{"compound": "Sc2RuCo(110) surface", "space_group": "Fm-3m", "system": "8.8 Å slab", "method": "HSE", "calculated bandgap [eV]": 0.00}